Calculated properties

Calculations on a C atom (in C2H6In; bonded to 3 H and In; one of 2 alike) of the adsorbed product of the step InMe3 → InMe2* + Me* on 0.5 ML O(3-fold hollow)/W(110)-(2×1) (0.88 nm⁻² coverage) with r²SCAN on r²SCAN+rVV10 geometries (remark: the product may have lower forms) yield a net Bader charge of the carbon atom in the ground state of -0.41 e, a Bader charge on C in the core-hole state, including the charge of the hole of -1.21 e, a Bader electron gain ΔN of the adsorbate in response to core ionization (overestimates the transferred charge) of 0.57 and a range of initial-state C 1s core-level shifts among like atoms (max − min) of 0.08 eV.
With r²SCAN on r²SCAN+rVV10 geometries, we obtain for a C atom (in C6H14NSi; bonded to 3 H and C; one of 4 alike) of reacted SiH3(NiPr2) (split into C6H14NSi (on Pt) and 3 × H (on Pt)) on adsorbate-free Pt(111) (0.94 nm⁻² coverage) (remark: other products may be lower) a net Bader charge of the carbon atom in the ground state of 0.00 e, a Bader charge on C in the core-hole state, including the charge of the hole of -1.11 e, a Bader electron gain ΔN of the adsorbate in response to core ionization (overestimates the transferred charge) of 0.38 and a range of initial-state C 1s core-level shifts among like atoms (max − min) of 0.17 eV.